Relaxed structures from a DFT study of these cases, among others:
- the reaction O(surface) + 2 HF(g) → 2 F(surface) + H2O(g) on initially bare tetragonal SrTiO3(001), SrO-ended, after replacing 0.8 O per nm² by 2 F each
- the reaction O(surface) + F2(g) → 2 F(surface) + 1/2 O2(g) on initially bare tetragonal SrTiO3(001), SrO-ended, after replacing 0.8 O per nm² by 2 F each
- the removal of one surface atom as SrF2(g) on initially bare tetragonal SrTiO3(001), SrO-ended, after replacing 0.8 O per nm² by 2 F each
- the reaction O(surface) + 2 HF(g) → 2 F(surface) + H2O(g) on initially bare tetragonal SrTiO3(001), SrO-ended, after replacing 2.5 O per nm² by 2 F each
- the reaction O(surface) + F2(g) → 2 F(surface) + 1/2 O2(g) on initially bare tetragonal SrTiO3(001), SrO-ended, after replacing 2.5 O per nm² by 2 F each
- the removal of one surface atom as SrF2(g) on initially bare tetragonal SrTiO3(001), SrO-ended, after replacing 2.5 O per nm² by 2 F each
- the removal of one surface atom as TiF4(g) on initially bare tetragonal SrTiO3(001), SrO-ended, after replacing 2.5 O per nm² by 2 F each
- the reaction O(surface) + 2 HF(g) → 2 F(surface) + H2O(g) on initially bare tetragonal SrTiO3(001), SrO-ended, after replacing 5.0 O per nm² by 2 F each

They can include metastable forms and reference structures, such as a clean host or a free molecule. Learned potentials proposed many of the starting structures, and made any amorphous part.

The surface at one coverage (F2O55Sr24Ti16), relaxed in r2SCAN+rVV10 with the first 40 atoms held:
97
Lattice="11.0046 0 0 0 11.0046 0 0 0 27" pbc="T T F"
O 5.495 0.001 2
O 10.998 0.001 2
O 2.754 2.752 2
O 8.257 2.752 2
O 5.495 5.503 2
O 10.998 5.503 2
O 2.754 8.255 2
O 8.257 8.255 2
Sr 2.751 0.003 2.193
Sr 8.253 0.003 2.193
Sr 5.499 2.754 2.193
Sr 11.001 2.754 2.193
Sr 2.751 5.505 2.193
Sr 8.253 5.505 2.193
Sr 5.499 8.256 2.193
Sr 11.001 8.256 2.193
Ti 5.501 0.002 3.918
Ti 11.003 0.002 3.918
O 1.31 1.441 3.95
O 6.812 1.441 3.95
Ti 2.749 2.753 3.918
Ti 8.252 2.753 3.918
Ti 5.501 5.505 3.918
Ti 11.003 5.505 3.918
O 1.31 6.943 3.95
O 6.812 6.943 3.95
Ti 2.749 8.256 3.918
Ti 8.252 8.256 3.918
O 4.061 1.313 3.957
O 9.564 1.313 3.957
O 4.188 4.064 3.958
O 9.69 4.064 3.958
O 1.437 4.192 3.951
O 6.939 4.192 3.951
O 4.061 6.816 3.957
O 9.564 6.816 3.957
O 4.188 9.567 3.958
O 9.69 9.567 3.958
O 1.437 9.694 3.951
O 6.939 9.694 3.951
O 8.281 2.726 5.924
O 2.753 2.761 5.904
Sr 5.506 2.755 5.92
Sr 10.995 2.831 5.93
Sr 2.747 5.515 5.923
O 5.475 5.472 5.892
Sr 8.258 5.488 5.92
O 10.997 5.506 5.911
Sr 0.004 8.191 5.935
O 2.709 8.298 5.925
Sr 5.488 8.256 5.93
O 8.298 8.308 5.922
Sr 2.829 11.002 5.917
O 5.506 11.003 5.912
Sr 8.19 11 5.939
O 10.961 10.944 5.958
Ti 0.008 0.016 7.772
O 1.462 1.282 7.805
O 6.945 6.774 7.751
O 4.197 6.956 7.848
O 6.964 1.29 7.889
O 4.21 1.455 7.872
Ti 2.75 2.766 7.895
O 6.801 4.037 7.862
O 1.298 4.055 7.873
O 4.048 4.199 7.87
O 9.558 4.203 7.889
Ti 5.5 5.515 7.878
O 1.464 6.793 7.866
O 9.716 6.972 7.892
Ti 8.232 8.248 7.938
O 6.791 9.547 7.878
O 4.04 9.714 7.887
Ti 5.519 11.003 7.947
O 9.745 1.442 7.963
Ti 8.251 2.737 7.952
Ti 10.993 5.54 7.955
Ti 2.722 8.263 7.967
O 1.26 9.573 8.028
O 9.569 9.741 8.105
Sr 2.8 0.055 9.644
Sr 5.497 2.771 9.637
Sr 2.76 5.518 9.642
Sr 8.191 5.492 9.644
Sr 0.028 2.824 9.662
Sr 5.483 8.22 9.66
O 5.492 0.013 9.846
O 2.739 2.739 9.812
O 8.223 2.775 9.845
O 0.015 5.497 9.845
O 5.512 5.515 9.8
O 8.058 8.045 9.769
O 2.81 8.201 9.846
F 0.299 0.322 9.937
Sr 10.848 8.31 9.859
Sr 8.245 10.951 9.86
F 9.669 9.749 11.334

The surface at one coverage (F6O53Sr24Ti16), relaxed in r2SCAN+rVV10 with the first 40 atoms held:
99
Lattice="11.0046 0 0 0 11.0046 0 0 0 27" pbc="T T F"
O 5.495 0.001 2
O 10.998 0.001 2
O 2.754 2.752 2
O 8.257 2.752 2
O 5.495 5.503 2
O 10.998 5.503 2
O 2.754 8.255 2
O 8.257 8.255 2
Sr 2.751 0.003 2.193
Sr 8.253 0.003 2.193
Sr 5.499 2.754 2.193
Sr 11.001 2.754 2.193
Sr 2.751 5.505 2.193
Sr 8.253 5.505 2.193
Sr 5.499 8.256 2.193
Sr 11.001 8.256 2.193
Ti 5.501 0.002 3.918
Ti 11.003 0.002 3.918
O 1.31 1.441 3.95
O 6.812 1.441 3.95
Ti 2.749 2.753 3.918
Ti 8.252 2.753 3.918
Ti 5.501 5.505 3.918
Ti 11.003 5.505 3.918
O 1.31 6.943 3.95
O 6.812 6.943 3.95
Ti 2.749 8.256 3.918
Ti 8.252 8.256 3.918
O 4.061 1.313 3.957
O 9.564 1.313 3.957
O 4.188 4.064 3.958
O 9.69 4.064 3.958
O 1.437 4.192 3.951
O 6.939 4.192 3.951
O 4.061 6.816 3.957
O 9.564 6.816 3.957
O 4.188 9.567 3.958
O 9.69 9.567 3.958
O 1.437 9.694 3.951
O 6.939 9.694 3.951
O 8.204 2.733 5.89
Sr 10.945 2.851 5.949
O 0.113 5.517 5.907
O 5.492 5.465 5.902
Sr 8.223 5.519 5.939
Sr 5.584 8.237 5.938
Sr 10.942 8.203 5.933
O 2.619 8.265 5.94
O 8.25 8.304 5.895
Sr 2.819 11.002 5.937
O 5.518 10.994 5.893
Sr 8.177 0.007 5.975
O 2.649 2.742 5.971
Sr 5.587 2.757 5.953
Sr 2.758 5.492 5.957
O 0.113 10.975 5.981
O 9.556 4.25 7.721
Ti 10.99 0.028 7.813
O 4.22 1.459 7.771
O 9.745 1.478 7.778
Ti 2.774 2.701 7.817
O 4.192 6.965 7.778
O 9.694 6.996 7.774
Ti 2.755 8.218 7.773
O 3.99 9.668 7.818
Ti 8.304 2.762 7.947
O 6.787 4.045 7.9
O 3.995 4.189 7.926
O 6.942 6.811 7.862
Ti 8.268 8.267 7.947
O 6.795 9.552 7.855
O 9.576 9.755 7.944
O 6.964 1.292 8.019
Ti 5.487 5.453 7.959
Ti 10.984 5.519 7.976
O 1.473 6.813 8.019
Ti 5.481 10.985 7.954
O 1.476 1.278 8.106
O 1.32 4.019 8.095
O 1.291 9.552 8.144
Sr 5.556 8.203 9.639
Sr 8.234 5.51 9.662
O 8.454 2.946 9.754
O 5.475 5.554 9.821
O 10.737 5.627 9.779
O 8.239 8.238 9.827
Sr 10.947 8.259 9.834
O 5.312 10.819 9.761
Sr 8.132 0.061 9.915
F 10.666 0.288 9.936
F 3.128 2.483 9.911
Sr 5.666 2.6 9.892
Sr 0.005 2.881 9.916
Sr 2.725 5.392 9.851
F 3.082 8.048 9.902
Sr 2.725 10.836 9.86
F 1.302 9.557 11.241
F 1.497 4.05 11.316
F 6.91 1.355 11.433

The surface at one coverage (F12O50Sr24Ti16), relaxed in r2SCAN+rVV10 with the first 40 atoms held:
102
Lattice="11.0046 0 0 0 11.0046 0 0 0 27" pbc="T T F"
O 5.495 0.001 2
O 10.998 0.001 2
O 2.754 2.752 2
O 8.257 2.752 2
O 5.495 5.503 2
O 10.998 5.503 2
O 2.754 8.255 2
O 8.257 8.255 2
Sr 2.751 0.003 2.193
Sr 8.253 0.003 2.193
Sr 5.499 2.754 2.193
Sr 11.001 2.754 2.193
Sr 2.751 5.505 2.193
Sr 8.253 5.505 2.193
Sr 5.499 8.256 2.193
Sr 11.001 8.256 2.193
Ti 5.501 0.002 3.918
Ti 11.003 0.002 3.918
O 1.31 1.441 3.95
O 6.812 1.441 3.95
Ti 2.749 2.753 3.918
Ti 8.252 2.753 3.918
Ti 5.501 5.505 3.918
Ti 11.003 5.505 3.918
O 1.31 6.943 3.95
O 6.812 6.943 3.95
Ti 2.749 8.256 3.918
Ti 8.252 8.256 3.918
O 4.061 1.313 3.957
O 9.564 1.313 3.957
O 4.188 4.064 3.958
O 9.69 4.064 3.958
O 1.437 4.192 3.951
O 6.939 4.192 3.951
O 4.061 6.816 3.957
O 9.564 6.816 3.957
O 4.188 9.567 3.958
O 9.69 9.567 3.958
O 1.437 9.694 3.951
O 6.939 9.694 3.951
O 0.037 0.035 5.894
O 2.712 2.717 5.894
O 8.303 2.816 5.943
O 10.943 5.448 5.942
O 5.584 5.583 5.926
O 8.168 8.175 5.926
O 2.81 8.311 5.943
O 5.448 10.941 5.943
Sr 8.322 0 5.982
Sr 2.658 0.092 6.038
Sr 0.086 2.665 6.035
Sr 5.432 2.755 5.983
Sr 2.752 5.433 5.982
Sr 8.273 5.485 6.023
Sr 5.481 8.272 6.018
Sr 11.001 8.325 5.984
O 4.147 4.173 7.733
O 9.581 9.608 7.733
Ti 5.455 0.027 7.789
O 9.583 1.339 7.821
O 4.192 1.437 7.822
O 6.888 1.361 7.805
Ti 8.299 2.727 7.79
O 1.412 4.172 7.825
Ti 0.025 5.459 7.789
Ti 5.524 5.525 7.783
O 1.388 6.866 7.806
Ti 8.228 8.233 7.783
Ti 2.726 8.3 7.789
O 1.312 9.562 7.826
O 6.847 4.075 7.89
O 4.099 6.875 7.893
O 9.68 6.907 7.886
O 6.88 9.655 7.898
O 1.384 1.367 8.082
Ti 2.76 2.763 8.056
O 9.628 4.127 8.079
O 6.89 6.865 8.054
O 4.1 9.654 8.079
Ti 10.992 10.995 8.056
Sr 5.617 2.881 9.777
O 3.009 3.01 9.839
F 5.29 5.29 9.781
Sr 2.882 5.622 9.771
Sr 10.876 8.138 9.775
F 8.468 8.463 9.781
O 10.743 10.749 9.839
Sr 8.132 10.871 9.774
F 5.63 0.371 9.89
F 8.121 2.381 9.888
F 0.367 5.635 9.889
F 2.382 8.122 9.89
Sr 1.376 1.375 10.727
Sr 9.451 4.304 10.724
Sr 4.305 9.451 10.721
Sr 6.878 6.877 10.875
F 7.159 4.477 11.329
F 9.277 6.595 11.331
F 4.479 7.16 11.328
F 6.598 9.279 11.325
F 10.914 2.843 11.726
F 2.842 10.911 11.726

The surface at one coverage (F18O47Sr24Ti16), relaxed in r2SCAN+rVV10 with the first 40 atoms held:
105
Lattice="11.0046 0 0 0 11.0046 0 0 0 27" pbc="T T F"
O 5.495 0.001 2
O 10.998 0.001 2
O 2.754 2.752 2
O 8.257 2.752 2
O 5.495 5.503 2
O 10.998 5.503 2
O 2.754 8.255 2
O 8.257 8.255 2
Sr 2.751 0.003 2.193
Sr 8.253 0.003 2.193
Sr 5.499 2.754 2.193
Sr 11.001 2.754 2.193
Sr 2.751 5.505 2.193
Sr 8.253 5.505 2.193
Sr 5.499 8.256 2.193
Sr 11.001 8.256 2.193
Ti 5.501 0.002 3.918
Ti 11.003 0.002 3.918
O 1.31 1.441 3.95
O 6.812 1.441 3.95
Ti 2.749 2.753 3.918
Ti 8.252 2.753 3.918
Ti 5.501 5.505 3.918
Ti 11.003 5.505 3.918
O 1.31 6.943 3.95
O 6.812 6.943 3.95
Ti 2.749 8.256 3.918
Ti 8.252 8.256 3.918
O 4.061 1.313 3.957
O 9.564 1.313 3.957
O 4.188 4.064 3.958
O 9.69 4.064 3.958
O 1.437 4.192 3.951
O 6.939 4.192 3.951
O 4.061 6.816 3.957
O 9.564 6.816 3.957
O 4.188 9.567 3.958
O 9.69 9.567 3.958
O 1.437 9.694 3.951
O 6.939 9.694 3.951
O 0.068 0.082 5.921
O 2.704 2.643 5.934
O 8.305 2.826 5.929
O 10.972 5.439 5.905
O 5.597 5.561 5.943
O 8.169 8.199 5.938
O 2.834 8.291 5.907
O 5.456 10.944 5.94
Sr 2.756 0.021 5.994
Sr 5.497 2.738 5.997
Sr 10.97 2.802 5.991
Sr 8.235 5.468 6.013
Sr 2.701 5.552 5.979
Sr 10.981 8.249 5.981
Sr 5.443 8.277 6.02
Sr 8.229 11.002 6.002
F 9.643 9.632 7.642
O 6.917 1.359 7.685
O 4.133 4.116 7.655
O 1.418 6.869 7.718
O 9.665 6.893 7.71
O 1.35 9.626 7.696
Ti 5.426 0.014 7.843
Ti 0.079 0.164 7.824
O 9.648 1.322 7.784
Ti 8.183 2.724 7.826
Ti 2.715 2.877 7.808
O 1.408 4.131 7.752
Ti 5.401 5.526 7.815
Ti 10.91 5.543 7.828
Ti 8.115 8.152 7.834
Ti 2.616 8.31 7.808
O 4.22 1.431 7.923
O 6.843 4.029 7.931
O 4.123 6.839 7.862
O 6.987 9.629 7.899
O 9.63 4.141 8.034
O 4.154 9.644 8.021
O 1.431 1.365 8.091
O 6.892 6.828 8.09
F 8.666 8.346 9.699
F 10.811 10.75 9.719
F 5.835 0.252 9.792
F 2.922 3.192 9.845
F 5.17 5.211 9.788
F 0.227 5.638 9.764
F 2.463 8.217 9.762
F 8.119 2.298 9.856
Sr 5.504 2.743 9.989
Sr 2.769 5.84 10.205
Sr 8.222 10.692 10.206
Sr 1.578 1.218 10.8
Sr 9.461 4.243 10.77
Sr 6.853 6.83 10.911
Sr 4.184 9.625 10.916
Sr 0.002 8.271 11.126
F 3.926 1.107 11.276
F 7.104 4.372 11.272
F 4.512 7.264 11.294
F 6.54 9.192 11.256
F 0.001 2.717 11.507
F 9.163 6.478 11.538
F 1.867 10.019 11.59
F 1.485 6.655 11.93
F 9.527 9.896 11.931

The surface at one coverage (F18O47Sr24Ti16), relaxed in r2SCAN+rVV10 with the first 40 atoms held:
105
Lattice="11.0046 0 0 0 11.0046 0 0 0 27" pbc="T T F"
O 5.495 0.001 2
O 10.998 0.001 2
O 2.754 2.752 2
O 8.257 2.752 2
O 5.495 5.503 2
O 10.998 5.503 2
O 2.754 8.255 2
O 8.257 8.255 2
Sr 2.751 0.003 2.193
Sr 8.253 0.003 2.193
Sr 5.499 2.754 2.193
Sr 11.001 2.754 2.193
Sr 2.751 5.505 2.193
Sr 8.253 5.505 2.193
Sr 5.499 8.256 2.193
Sr 11.001 8.256 2.193
Ti 5.501 0.002 3.918
Ti 11.003 0.002 3.918
O 1.31 1.441 3.95
O 6.812 1.441 3.95
Ti 2.749 2.753 3.918
Ti 8.252 2.753 3.918
Ti 5.501 5.505 3.918
Ti 11.003 5.505 3.918
O 1.31 6.943 3.95
O 6.812 6.943 3.95
Ti 2.749 8.256 3.918
Ti 8.252 8.256 3.918
O 4.061 1.313 3.957
O 9.564 1.313 3.957
O 4.188 4.064 3.958
O 9.69 4.064 3.958
O 1.437 4.192 3.951
O 6.939 4.192 3.951
O 4.061 6.816 3.957
O 9.564 6.816 3.957
O 4.188 9.567 3.958
O 9.69 9.567 3.958
O 1.437 9.694 3.951
O 6.939 9.694 3.951
O 5.586 0.049 5.927
O 8.196 2.648 5.927
O 2.776 2.845 5.941
O 5.452 5.417 5.899
O 2.661 8.192 5.909
O 8.309 8.316 5.939
O 10.934 10.929 5.933
Sr 2.732 0.01 5.978
Sr 8.258 0.04 6.047
Sr 5.504 2.808 5.982
Sr 10.987 2.762 5.997
O 0.073 5.544 5.951
Sr 2.781 5.529 6
Sr 8.247 5.51 5.979
Sr 0.046 8.28 6.018
Sr 5.514 8.281 5.987
O 1.391 1.326 7.669
O 9.578 4.122 7.673
O 6.891 6.848 7.695
O 4.15 6.866 7.702
O 4.111 9.64 7.675
F 6.835 9.595 7.727
Ti 0.01 0.086 7.822
Ti 5.428 0.152 7.82
O 4.121 1.376 7.753
Ti 2.756 2.804 7.829
Ti 8.216 2.875 7.82
O 6.848 4.096 7.755
Ti 0.076 5.502 7.835
Ti 5.509 5.624 7.814
Ti 8.4 8.211 7.822
Ti 2.795 8.327 7.806
O 9.705 1.422 7.921
O 1.257 3.997 7.943
O 9.595 6.853 7.873
O 1.407 9.589 7.875
O 9.587 9.631 8.046
O 6.905 1.298 8.07
O 4.032 4.122 8.062
O 1.373 6.79 8.057
F 7.882 8.203 9.709
F 5.294 10.778 9.744
F 0.323 0.243 9.803
F 2.591 2.287 9.824
F 10.652 5.222 9.773
F 5.716 5.621 9.772
F 3.091 8.3 9.753
F 8.388 3.186 9.864
Sr 10.977 2.737 9.995
Sr 8.257 5.814 10.22
Sr 2.705 10.666 10.252
Sr 7.056 1.212 10.769
Sr 3.939 4.244 10.774
Sr 1.341 6.849 10.88
Sr 9.659 9.64 10.897
Sr 5.485 8.249 11.144
F 1.576 4.368 11.241
F 9.983 7.28 11.233
F 9.41 1.109 11.273
F 1.004 9.204 11.303
F 5.461 2.688 11.492
F 3.645 6.462 11.57
F 7.351 10.006 11.57
F 6.987 6.645 11.94
F 4.017 9.873 11.96

The surface at one coverage (F24O44Sr24Ti16), relaxed in r2SCAN+rVV10 with the first 40 atoms held:
108
Lattice="11.0046 0 0 0 11.0046 0 0 0 27" pbc="T T F"
O 5.495 0.001 2
O 10.998 0.001 2
O 2.754 2.752 2
O 8.257 2.752 2
O 5.495 5.503 2
O 10.998 5.503 2
O 2.754 8.255 2
O 8.257 8.255 2
Sr 2.751 0.003 2.193
Sr 8.253 0.003 2.193
Sr 5.499 2.754 2.193
Sr 11.001 2.754 2.193
Sr 2.751 5.505 2.193
Sr 8.253 5.505 2.193
Sr 5.499 8.256 2.193
Sr 11.001 8.256 2.193
Ti 5.501 0.002 3.918
Ti 11.003 0.002 3.918
O 1.31 1.441 3.95
O 6.812 1.441 3.95
Ti 2.749 2.753 3.918
Ti 8.252 2.753 3.918
Ti 5.501 5.505 3.918
Ti 11.003 5.505 3.918
O 1.31 6.943 3.95
O 6.812 6.943 3.95
Ti 2.749 8.256 3.918
Ti 8.252 8.256 3.918
O 4.061 1.313 3.957
O 9.564 1.313 3.957
O 4.188 4.064 3.958
O 9.69 4.064 3.958
O 1.437 4.192 3.951
O 6.939 4.192 3.951
O 4.061 6.816 3.957
O 9.564 6.816 3.957
O 4.188 9.567 3.958
O 9.69 9.567 3.958
O 1.437 9.694 3.951
O 6.939 9.694 3.951
O 0.004 0.017 5.895
Sr 10.979 2.729 5.938
O 2.752 2.767 5.939
O 8.229 2.755 5.907
O 0.002 5.497 5.937
O 5.52 5.51 5.924
O 2.742 8.238 5.912
O 8.236 8.256 5.937
O 5.493 10.992 5.939
Sr 8.308 10.994 5.933
Sr 2.782 0.031 5.961
Sr 5.503 2.749 5.993
Sr 2.69 5.542 5.959
Sr 8.197 5.493 5.974
Sr 5.524 8.242 5.967
Sr 0.044 8.254 5.967
O 1.415 1.376 7.748
O 6.857 1.365 7.749
O 9.636 1.374 7.736
F 6.857 4.144 7.691
F 1.352 6.859 7.713
O 4.106 6.885 7.745
F 6.889 6.862 7.715
O 1.371 9.619 7.714
O 9.643 9.64 7.748
F 4.136 1.389 7.803
Ti 8.337 2.57 7.846
Ti 2.59 2.858 7.85
O 4.115 4.119 7.78
O 9.574 4.131 7.75
Ti 10.803 5.415 7.847
Ti 5.259 5.506 7.848
O 9.628 6.882 7.818
Ti 2.848 8.416 7.848
Ti 8.437 8.352 7.849
O 4.112 9.668 7.781
Ti 5.678 10.926 7.85
Ti 0.138 11.003 7.842
O 1.347 4.142 7.853
O 6.874 9.592 7.854
F 0.033 0.053 9.726
F 8.11 2.797 9.705
F 5.731 5.572 9.673
F 2.585 8.106 9.693
F 5.449 0.019 9.822
F 2.799 2.739 9.822
F 10.98 5.507 9.824
F 8.258 8.239 9.824
Sr 1.369 4.122 11.396
Sr 6.862 9.625 11.401
Sr 4.115 1.373 11.461
Sr 9.618 6.871 11.452
F 3.334 5.611 11.946
F 8.819 0.118 11.975
Sr 0.282 0.295 11.995
Sr 7.942 2.455 11.977
F 10.409 2.631 11.963
F 5.606 3.334 12.013
F 8.133 4.92 12.048
Sr 5.8 5.799 11.966
Sr 2.434 7.944 11.979
F 4.902 8.132 11.957
F 0.101 8.829 12.03
F 2.619 10.414 11.998
F 6.154 0.645 12.454
F 2.072 2.098 12.454
F 0.658 6.142 12.453
F 7.577 7.605 12.45
